DFT results

With r2SCAN, we obtain for Sc substituting for Al at the Σ5 (210)[001] symmetric tilt grain boundary in L12 Al3Sc (most stable site, one antisite atom per 1.12 nm²) a nearest-neighbour Sc-Al distance of the antisite atom of 2.82 angstrom, a nearest-neighbour Sc-Sc distance of the antisite atom of 3.03 angstrom, a Hirshfeld atomic magnetic moment of the Sc antisite atom of 0.00 Bohr magnetons and a Voronoi cell volume of the Sc antisite atom of 18.4 Å3.